Formula; Space group; Functional; Direct absorption edge (α = 1 μm⁻¹) [eV]; Computed absorption onset relative to the band gap [eV]; Direct absorption edge (α = 10 μm⁻¹) [eV]; α at 589 nm (direct transitions only) [per μm]; Ideal solar conversion efficiency of a 0.5 micron thick PV cell without phonon-assisted absorption [%]
Li4PtHfO6; C2; r2SCAN shifted to the HSE06 gap; 4.32; 0.25; 4.47; 0.00; 0.0
RbKTeO3; P321; r2SCAN shifted to the HSE06 gap; 4.93; 0.20; 4.98; 0.00; 0.0
C9H6AuClN3PS3; P-1; r2SCAN+rVV10 shifted to the HSE06 gap; 4.07; 0.05; 4.27; 0.00; 0.0
KLiTeCl6; P312; r2SCAN shifted to the HSE06 gap+SOC; 3.44; 0.00; 3.52; 0.00; 1.5